formula; space group; system; theory; remark; result
indium phosphide (InP); F4̄3m, no. 216; P vacancy at the P-core Lomer dislocation, Burgers vector 1/2⟨110⟩, line along ⟨110⟩, glide plane (001), core structure: 5/7 ring, one defect per 16.7 Å of line; DFT-r2SCAN; the crystal between the cell's cores is strongly sheared; "lowest-energy site to core center distance (q = +1) 3.4 Å; excess Voronoi volume, in the undecorated dislocation core, of the lowest-energy site for defect charge +1 -10.0 %"
W; Im3̄m, no. 229; sulfur interstitial at an edge dislocation with Burgers vector b = 1/2⟨111⟩, 1/2⟨111⟩(110) slip system, dislocation line along ⟨112⟩, one defect every 7.7 Å along the dislocation; DFT-PBEsol; -; distance r from the core center, most stable site 1.5 Å
C; Fd3̄m, no. 227; C interstitial at the 30° Shockley partial dislocation, Burgers vector 1/6⟨112⟩, line along ⟨110⟩, glide plane (111), core structure: glide set, with its core atoms paired along the line, one defect per 10.1 Å of line; DFT-r2SCAN; -; "lowest-energy site to core center distance (q = 0) 1.5 Å; excess Voronoi volume, in the undecorated dislocation core, of the lowest-energy site for defect charge 0 6.1 %"